First-principles data

At the EAM (force field) level, Ag7Cu3 (P4/mmm) shows an elastic stiffness coefficient c44 of 53.92 GPa, a VRH Poisson's ratio of 0.375, a longitudinal wave velocity of the polycrystalline aggregate of 3.892 km s⁻¹, a polycrystalline shear wave velocity of 1.740 km s⁻¹ and an elastic Debye temperature θ_D of 234.6 K. According to DFT-LDA, the (100) surface of Cu8Al3 (C2/m) (11.9 Å film) (remark: doubtful: it includes the strain energy of another functional's geometry) has a γ_surf of 2.08 J/m2. At the r2SCAN+rVV10 level, ScZrFeGe2 (C2/m) shows an average volume per atom of 16.7 A^3/atom. According to v2-sregTM, the (1 1 0) surface of AlRu3Ta4 (No. 123) (10.6 Å film) has a density of states N(E) averaged over approximately E_F ± 0.2 eV of 0.569 states/eV per atom. According to r2SCAN meta-GGA, the (1 0 1) surface of Ti4GeSi (No. 124) (9.6 Å film) has an E_vac − E_F of 3.63 eV. At the DFT-LDA level, the (1 0 0) surface of Ag2GeS3 (No. 44) (7.6 Å film) shows an IP of 5.90 eV. At the HSE06 hybrid DFT level, a (110)-cut slab of SnIrHf (about 9 Å thick, with Pt for the outermost Ir) shows a theoretical band gap of 0.00 eV. According to BEEF-vdW, the (1 0 0) surface of ZnHfMg (No. 129) (9.6 Å film) has an E_vac − E_F of 3.76 eV. According to DFT-LDA, the (1 1 0) surface of CdSbO2Cl (No. 11) (6.6 Å film) has a CBM depth below vacuum of 4.24 eV. According to r2SCAN meta-GGA, substitutional Al on the Cd site (Al(Cd)) in CdCs3H5 (No. 140) (1 in 4) has a lattice parameter a of 8.368 Å, a unit-cell parameter c of 12.73 Å, a mean dopant–neighbour distance over the 4 closest atoms of 1.646 Å and a ΔV_atom/V_atom of 0.057 %. At the vdW-DF-cx level, a neutral S vacancy in a sheet of WSTe (36-atom cell) shows an IP of 4.98 eV. According to HSE06 hybrid DFT, the (11-20) surface of SrGeTeO6 (No. 149) (10.2 Å film) has an IP of 7.95 eV.